Calculated properties

Within GGA-PBE, a P dopant on a C site (3-fold site) in NbSiC2 (space group No. 160) (1 in 14) is found to have a unit cell dimension a of 3.236 Å, a unit-cell edge length c of 16.94 Å, a ⟨dNN⟩ (dopant site, 3-fold coordination) of 2.268 Å and an atomic volume change ΔΩ/Ω0 of 3.283 %.
Experiment gives Ba (Im-3m) a = 5.025 Å (cI2) and a density of 3.59 g/cm³ (bcc, 293 K, X-ray diffraction). Within GGA-PBE, Ba (space group Im-3m) is found to have a unit cell dimension a of 5.019 Å, a volumetric mass density of 3.608 g/cm3, an average nearest-neighbor distance ⟨dNN⟩ of 4.346 Å and an average nearest-neighbor distance around Ba (CN = 8) of 4.346 Å.